DFT results

Q: What does DFT-r2SCAN give for Zn2AlGa3Se8 (R-3m)?
A: The longitudinal sound speed in the polycrystalline material is 4.652 km s⁻¹, the transverse sound velocity v_t of the polycrystalline aggregate is 2.455 km s⁻¹ and the Θ_D (elastic) is 293.2 K.

Q: What does DFT (LDA) give for TiRhAs (F-43m, #216)?
A: The longitudinal sound speed in the polycrystalline material is 5.864 km s⁻¹, the transverse sound velocity v_t of the polycrystalline aggregate is 2.827 km s⁻¹ and the Θ_D (elastic) is 374.2 K.

Q: What does DFT-PBEsol give for GdCoSi3 (Fmm2, #42)?
A: The longitudinal sound speed in the polycrystalline material is 6.038 km s⁻¹, the transverse sound velocity v_t of the polycrystalline aggregate is 3.477 km s⁻¹ and the Θ_D (elastic) is 462.4 K.

Q: What does DFT-PBEsol give for Sr2CoVO6 (Fm-3m, #225)?
A: The longitudinal sound speed in the polycrystalline material is 7.518 km s⁻¹, the transverse sound velocity v_t of the polycrystalline aggregate is 4.220 km s⁻¹ and the Θ_D (elastic) is 634.4 K.